DFT results

r2SCAN+rVV10 predicts that KAu$_2$Cd$_3$Sb (P4/nmm, No. 129) has a magnetization M of 0.00 μB/atom. DFT (r2SCAN) gives CaRhP (Pnma, No. 62) a magnetization M of 0.00 μB/atom. DFT (r2SCAN) gives LuOF (R-3m) a magnetization M of 0.00 μB/atom. DFT (r2SCAN) predicts that rock-salt ScSb (Fm-3m) has a magnetization M of 0.00 μB/atom. DFT (r2SCAN) predicts that ThNiC (P4$_2$/mmc, No. 131) has a magnetization M of 0.00 μB/atom. DFT (r2SCAN) predicts that α-TiNI (Pmmn, No. 59) has a magnetization M of 0.00 μB/atom. DFT (r2SCAN) gives Ba$_2$LaNbO$_6$ (P2$_1$/c, No. 14) a magnetization M of 0.00 μB/atom. r2SCAN+rVV10 predicts that RaPdO$_2$ (Cmcm, No. 63) has a magnetization M of 0.00 μB/atom. DFT (r2SCAN) predicts that PdSeS (Pca2$_1$, No. 29) has a magnetization M of 0.00 μB/atom. r2SCAN+rVV10 gives Zr$_2$Zn (I4/mmm, No. 139) a magnetization M of 0.00 μB/atom. DFT (r2SCAN) predicts that Cs$_2$CaSiO$_4$ (Cmc2$_1$, No. 36) has a magnetization M of 0.00 μB/atom. DFT (r2SCAN) predicts that Pd5InSe (P4/mmm) has a magnetization M of 0.00 μB/atom.